First-principles data

LC-ωPBE-D3(BJ)/SMD//B3LYP-D4 predicts that the wet chemical oxidation of the Si-Si bond in silicon (cluster model Si(OH)3-SiH2OH) by aqueous HO2⁻ (pathway other than the lowest located, oxidation via two or more elementary steps, 3 additional waters treated explicitly, 1 molar etchant) (remark: this method missed its lab check) has a Gibbs energy barrier at 25 °C (largest rise from the reactants or any minimum reached first) of 47.3 kJ/mol.
ωB97M-V/SMD//B3LYP-D4 predicts that the rupture of the Si–Cl bond in SiCl(OH)2-Cl by hydrolysis in aqueous medium with HF as promoter (3 added explicit waters, c(etchant) = 1 mol/L, along the associative path) (remark: this method missed its lab check) has a Gibbs energy barrier at 25 °C (largest rise from the reactants or any minimum reached first) of 44.8 kJ/mol, a log10 of the Eyring rate per bond in s⁻¹ (25 °C, 1 mol/L of etchant) of 5.0 and a log10 of the second-order Eyring rate constant per bond in L mol⁻¹ s⁻¹ (25 °C, dilute limit) of 5.0.
PBE0-D3(BJ)/SMD//B3LYP-D4 predicts that HF-mediated Ge–Si bond scission in the SiGe model cluster GeH(OH)2-SiH3 in water (3 added explicit waters, c(etchant) = 1 mol/L, along the associative path) (remark: this method missed its lab check; ωB97M-V's barriers for Ge and SiGe are far above those from measured etch rates) has a Gibbs energy barrier at 25 °C (largest rise from the reactants or any minimum reached first) of 150.9 kJ/mol and a log10 of the Eyring rate per bond in s⁻¹ (25 °C, 1 mol/L of etchant) of -13.6.
r²SCAN-D4/SMD//B3LYP-D4 predicts that the reaction Si(OH)3-SiH3 + OH⁻ (Si-Si cleavage, aqueous, Si cluster model) (4 added explicit waters, c(etchant) = 1 mol/L, along the associative path) (remark: this method missed its lab check) has a Gibbs energy barrier at 25 °C (largest rise from the reactants or any minimum reached first) of 55.6 kJ/mol and a log10 of the Eyring rate per bond in s⁻¹ (25 °C, 1 mol/L of etchant) of 3.0.
r²SCAN-D4/SMD//B3LYP-D4 predicts that the aqueous oxidation of the Si-H bond of Si(SiH3)3-H (a cluster model of silicon) by peracetic acid (3 further explicit waters, etchant at 1 mol/L, one-step oxidation) (remark: this method missed its lab check; B3LYP-D4 and ωB97M-V disagree, so the saddle may be misplaced) has a Gibbs energy barrier at 25 °C (largest rise from the reactants or any minimum reached first) of 76.6 kJ/mol and a log10 of the Eyring rate per bond in s⁻¹ (25 °C, 1 mol/L of etchant) of -0.6.
ωB97M-V/C-PCM//B3LYP-D4 gives the aqueous cleavage of the Ge-O bond of GeH2(GeH3)-OH (a cluster model of germanium) by H2O2 (keeping its O-O bond) (3 added explicit waters, c(etchant) = 1 mol/L, along the associative path) (remark: this method missed its lab check) a Gibbs energy barrier at 25 °C (largest rise from the reactants or any minimum reached first) of 104.2 kJ/mol and a log10 of the Eyring rate per bond in s⁻¹ (25 °C, 1 mol/L of etchant) of -5.5.
r²SCAN-D4/SMD//B3LYP-D4 predicts that Si(SiH3)F2-SiH3 + OH⁻ + N(CH3)4⁺ (aqueous Si–Si cleavage, Si cluster model) (with 3 extra water molecules treated explicitly, 1 mol L⁻¹ preassembled etchant, via an associative pathway) (remark: this method missed its lab check) has a Gibbs energy barrier at 25 °C (largest rise from the reactants or any minimum reached first) of 43.8 kJ/mol and a log10 of the Eyring rate per bond in s⁻¹ (25 °C, 1 mol/L of preassociated etchant) of 5.1.
PBE0-D3(BJ)/SMD//B3LYP-D4 predicts that the aqueous cleavage of the Ge-O bond of GeH2(SiH3)-OH (a cluster model of SiGe) by F⁻ (3 further explicit waters, etchant at 1 mol/L, an alternative to the lowest path found, associative path) (remark: this method missed its lab check; rough, as a constrained structure stands in for a saddle) has a Gibbs energy barrier at 25 °C (largest rise from the reactants or any minimum reached first) of 86.6 kJ/mol.
PBE0-D3(BJ)/SMD//B3LYP-D4 predicts that the F⁻-mediated aqueous-phase reaction of H2O with the silicon cluster model Si(SiH3)F2-SiH3 that breaks the Si–Si bond (3 additional explicit H₂O, etchant at 1 mol L⁻¹, alternative pathway (associative) rather than the lowest found) (remark: this method missed its lab check) has a Gibbs energy barrier at 25 °C (largest rise from the reactants or any minimum reached first) of 64.6 kJ/mol.
ωB97M-V/C-PCM//B3LYP-D4 gives the aqueous oxidation of the Si-Si bond of SiH(OH)-Si on an edge of a ten-atom cage cut from silicon and capped with H, as on a (100) face (a cluster model of silicon) by peracetic acid (3 additional explicit water molecules, 1 M etchant, stepwise oxidation) (remark: this method missed its lab check; a lower path may exist) a Gibbs energy barrier at 25 °C (largest rise from the reactants or any minimum reached first) of 89.1 kJ/mol and a log10 of the Eyring rate per bond in s⁻¹ (25 °C, 1 mol/L of etchant) of -2.8.
LC-ωPBE-D3(BJ)/SMD//B3LYP-D4 predicts that the aqueous cleavage of the Si-Si bond of SiH2(OH)-Si(SiH3)2GeH3 (a cluster model of SiGe) by HF2⁻ (3 further explicit waters, etchant at 1 mol/L, associative path) (remark: this method missed its lab check; rough, as its top isn't a saddle) has a Gibbs energy barrier at 25 °C (largest rise from the reactants or any minimum reached first) of 77.8 kJ/mol and a log10 of the Eyring rate per bond in s⁻¹ (25 °C, 1 mol/L of etchant) of -0.8.
ωB97M-V/C-PCM//B3LYP-D4 predicts that the aqueous cleavage of the Ge-Si bond of GeH2(SiH3)-SiH3 (a cluster model of SiGe) by OH⁻ with N(CH3)4⁺ (3 further explicit waters, etchant at 1 mol/L, its parts already together, direct path with no adduct) (remark: this method missed its lab check; ωB97M-V's barriers for Ge and SiGe are far above those from measured etch rates) has a Gibbs energy barrier at 25 °C (largest rise from the reactants or any minimum reached first) of 107.3 kJ/mol and a log10 of the Eyring rate per bond in s⁻¹ (25 °C, 1 mol/L of preassociated etchant) of -6.0.
LC-ωPBE-D3(BJ)/SMD//B3LYP-D4 predicts that the wet-etch step in which H3PO4 and H3O⁺ in water jointly break the Si-O bond of the SiO2 cluster model Si(OSiH3)F2-OSiH3 (with 3 extra water molecules treated explicitly, 1 mol L⁻¹ preassembled etchant, via an associative pathway) (remark: this method missed its lab check) has a Gibbs energy barrier at 25 °C (largest rise from the reactants or any minimum reached first) of 61.5 kJ/mol and a log10 of the Eyring rate per bond in s⁻¹ (25 °C, 1 mol/L of preassociated etchant) of 2.0.
ωB97M-V/C-PCM//B3LYP-D4 gives the aqueous cleavage of the Ga-P bond of Ga(OH)2(H2O)-PH2 (a cluster model of GaP) by HF (3 further explicit waters, etchant at 1 mol/L, a path on which the metal first binds the new group) (remark: this method missed its lab check; the metal has fewer neighbors than in many solids, so may react far more easily than its film; the metal may hold too few waters; ωB97M-V's barriers on metals are below measured ones) a Gibbs energy barrier at 25 °C (largest rise from the reactants or any minimum reached first) of 76.4 kJ/mol and a log10 of the Eyring rate per bond in s⁻¹ (25 °C, 1 mol/L of etchant) of -0.6.
PBE0-D3(BJ)/SMD//B3LYP-D4 gives the wet-etch step in which HF and H3O⁺ in water jointly break the Si-N bond of the SiBN cluster model Si(OH)3-NHBH2 (with 3 extra water molecules treated explicitly, 1 mol L⁻¹ preassembled etchant, via an associative pathway) (remark: this method missed its lab check; ωB97M-V's Si-N barriers are far below those from measured etch rates) a Gibbs energy barrier at 25 °C (largest rise from the reactants or any minimum reached first) of 64.4 kJ/mol and a log10 of the Eyring rate per bond in s⁻¹ (25 °C, 1 mol/L of preassociated etchant) of 1.5.
r²SCAN-D4/SMD//B3LYP-D4 gives H2O2 oxidation of the Si–H bond of the Si model cluster Si(SiH3)2(OH)–H in water (3 additional explicit water molecules, 1 M etchant, single-step oxidation, alternative to the lowest pathway found) (remark: this method missed its lab check) a Gibbs energy barrier at 25 °C (largest rise from the reactants or any minimum reached first) of 84.9 kJ/mol.